Compound, Symmetry, Case, Method, Remark, Result
monoclinic La8Bi2Te4SeS, C2/m, -, DFT-r2SCAN, -, ΔH_f -1.8 eV/atom
RbLiRhF6, P312, -, DFT-r2SCAN, doubtful, electron band mass 7.30 m0
MgSc3Ru6Ni2, R3m, on the lattice of YSc3Ru6Ni2, DFT-r2SCAN, -, average nearest-neighbour interatomic distance 2.705 Å; average nearest-neighbor distance at the 16-coordinate Mg site 3.037 Å
cubic Co4P6N12S, I-43m, -, evGW0@r²SCAN, not the ground state, computed E_g 4.4 eV
Ag2BiAsSe4, Imma, -, SevenNet-l3i5 (machine-learned potential), -, ΔH_f -0.2 eV/atom
Cd5S4Se, I4/m, -, WC, doubtful: it includes the strain energy of another functional's geometry, ΔH_f -0.5 eV/atom
monoclinic TlCu7O4, C2/m, -, PBEsol0, -, computed E_g 2.4 eV
tetragonal PtF4, I41md, "uniaxial ε_[110] = +1.5%, ε_⊥ = 0", DFT-PBEsol, -, computed direct band gap 1.339 eV